We ran HSE06 on r2SCAN geometries on an In atom (bonded to 5 O; 3.92 Å from the defect) at interstitial H (charge -1; as H on metal; nearest metals Zn at 1.6 Å, Zn at 1.7 Å, In at 3.2 Å, In at 3.2 Å and Ga at 3.3 Å) in amorphous InGaZnO4 (remark: such values missed their lab check, which had only other elements; a learned potential made the glass; usually not the lowest form at this charge) and found that its quadrupole coupling constant C_Q of ¹¹⁵In is -264 MHz.